Computed values

With r2SCAN+rVV10, we obtain for Re3 cluster on Ir(111) (lowest flat-lying form) a shortest Re-Re distance within the cluster of 2.44 Å, a shortest distance to a surface Ir atom of 2.50 Å, a net Bader charge on the cluster of 1.05 e, a net Hirshfeld spin moment on the cluster of 0.6 μB and an adhesion energy against the free cluster frozen in this shape (positive if bound) of 13.00 eV.